Computed values

Compound, Case, Functional, Remark, Nuclear quadrupole interaction constant C_Q(¹¹⁵In) [MHz], Asymmetry parameter η of the electric field gradient tensor
amorphous indium gallium zinc oxide with an atomic ratio of In:Ga:Zn = 4:1:1, "In atom (bonded to 5 O; 3.00 Å from the defect) at an O vacancy with one H 3.7 Å away (charge -1; as H on metal; the missing O was bonded to 4 In; the metals nearest to the vacant site are Ga at 1.7 Å, In at 1.7 Å, In at 1.8 Å, In at 3.2 Å and Zn at 3.6 Å)", r2SCAN, "such values missed their lab check, which had only other elements; a learned potential made the glass; it may ionize in a larger cell; metals trap two of the electrons, and in HSE06 such forms are almost never as stable as charge +1; the sign means little, as η is near 1", -380, 0.97